First-principles data

ZnMg$_2$LaP$_3$ (space group P6$_3$/mmc), (10-11) surface plane
functional: r²SCAN
remark: may be polar
surface energy γ: 0.91 J/m^2

CuGe$_2$As$_3$ (space group Cc), (010) surface plane
functional: r2SCAN+rVV10
surface energy γ: 0.87 J/m^2

Be8Cd7PbSn16P32 (space group P-4), (201) surface
functional: r²SCAN
surface energy γ: 0.80 J/m^2

Al$_2$SiTe (space group I-42d), (101) surface plane
functional: r²SCAN
remark: may be polar
surface energy γ: 0.82 J/m^2

Zn$_2$Zr$_4$O (space group C2/m), (20-3) surface plane
functional: r²SCAN
surface energy γ: 1.74 J/m^2

NiCoMg (space group Amm2), (001) surface plane
functional: r²SCAN
surface energy γ: 1.64 J/m^2

AgCuSnTe3 (space group P21/m), (100) surface
functional: r2SCAN+rVV10
remark: perhaps lowered by a distortion
surface energy γ: 0.43 J/m^2

Bi$_2$SeS$_2$ (space group R3m), (01-18) surface plane
functional: r2SCAN+D4
surface energy γ: 0.37 J/m^2

Sn$_4$AgSe$_8$ (space group R-3m), (01-12) surface plane
functional: RPBE
surface energy γ: 0.14 J/m^2

LaAsO3 (space group P21/m), (001) surface
functional: r²SCAN
surface energy γ: 0.58 J/m^2

AlGa$_2$AsTe$_3$ (space group Cm), (010) surface plane
functional: r2SCAN+rVV10
surface energy γ: 0.53 J/m^2

SrB6 (space group Pm-3m), (110) surface
functional: r²SCAN
surface energy γ: 2.37 J/m^2

MgCu2-type Ni$_2$Sc, (100) surface plane, nonmagnetic calculation
functional: r²SCAN
surface energy γ: 2.04 J/m^2

Al$_8$Ca$_8$O$_{19}$ (space group Cm), (001) surface plane
functional: r²SCAN
remark: perhaps lowered by a distortion
surface energy γ: 1.47 J/m^2

A15 PdV$_3$ (space group Pm-3n), (310) surface plane
functional: r²SCAN
surface energy γ: 2.55 J/m^2

Pt$_2$Rh$_5$ (space group C2/m), (112) surface plane
functional: r²SCAN
surface energy γ: 2.08 J/m^2